Computed values

Mg₂Ge₄S₃Se₃ (Cm, monoclinic); PBEsol (remark: without LO-TO splitting); highest Γ-point phonon frequency: 282 cm⁻¹
RuCr₄ (I4/m, tetragonal), (001) in-plane biaxial strain of -1%; PET-OMAD-S (machine-learned potential); lowest zone-center optical phonon frequency (negative if imaginary): 160.6 cm⁻¹